Calculated properties

Q: What does optB88-vdW give for rhombohedral graphite (C) [R-3m, #166] (pressurized to 3 GPa)?
A: The lowest optical phonon at the zone centre (negative if imaginary) is 852.3 cm⁻¹.

Task: estimate the CHGNet 0.3.0+D3(BJ) (machine-learned potential) result for CuSeO3 [P-1] (at 2 GPa) (remark: not the ground state).
Answer: lowest optical phonon at the zone centre (negative if imaginary) 78.06 cm⁻¹

Task: estimate the PBEsol result for Sb2Al3P5 [I-4m2, #119] (pressurized to 3 GPa).
Answer: lowest optical phonon at the zone centre (negative if imaginary) -45.11 cm⁻¹

Q: What does PBEsol give for the hafnium niobium selenide HfNb3Se6 [R-3, #148]?
A: The lowest optical phonon at the zone centre (negative if imaginary) is 58.22 cm⁻¹.

Q: What does PBEsol+D3(BJ) give for AgSnSb [F-43m] (+2.25% uniaxial strain along [001]) (remark: doubtful)?
A: The lowest optical phonon at the zone centre (negative if imaginary) is 74.67 cm⁻¹.

Q: What does PBEsol give for In2Ga3P3As2 [R3m] (+0.5% biaxial strain in the (11-20) plane)?
A: The lowest optical phonon at the zone centre (negative if imaginary) is 37.55 cm⁻¹.

Q: What does HSE06+D3(BJ) give for CdI2-type TiTe2 (+0.5% strain applied along the [1-100] axis)?
A: The lowest optical phonon at the zone centre (negative if imaginary) is 113.4 cm⁻¹.

Q: What does HSE06 give for BaCd5 intermetallic [P6/mmm, #191]?
A: The lowest optical phonon at the zone centre (negative if imaginary) is 44.15 cm⁻¹.

Task: estimate the PBEsol result for TiCo2Sn intermetallic [Fm-3m, #225] (constrained to the HfCo2Sn lattice).
Answer: lowest optical phonon at the zone centre (negative if imaginary) 169.9 cm⁻¹

Task: estimate the HSE06 result for RhCu2Ga intermetallic [P4/mmm, #123] (+2% strain applied along the [110] axis).
Answer: lowest optical phonon at the zone centre (negative if imaginary) 142.2 cm⁻¹

Q: What does MACE-MPA-0 (machine-learned potential) give for BeCa2O3 [Imm2] (remark: doubtful)?
A: The lowest optical phonon at the zone centre (negative if imaginary) is 45.09 cm⁻¹.

Q: What does PBEsol give for the lanthanum silver silicide LaAgSi [I4_1md, #109] ((001) biaxial strain, ε = +1.2%)?
A: The lowest optical phonon at the zone centre (negative if imaginary) is 75.18 cm⁻¹.

Task: estimate the r²SCAN result for MgSn2HgTe4 [P2/m].
Answer: lowest optical phonon at the zone centre (negative if imaginary) 25.97 cm⁻¹

Q: What does HSE06 give for the indium gold antimonide InAuSb2 [P-4m2, #115]?
A: The lowest optical phonon at the zone centre (negative if imaginary) is 17.98 cm⁻¹.

Task: estimate the PET-MAD-S 1.6 (machine-learned potential) result for Pb4GeSn3 [Amm2, #38].
Answer: lowest optical phonon at the zone centre (negative if imaginary) 23.63 cm⁻¹

Q: What does HSE06 give for ScPt2In intermetallic [P4/mmm, #123]?
A: The lowest optical phonon at the zone centre (negative if imaginary) is 87.62 cm⁻¹.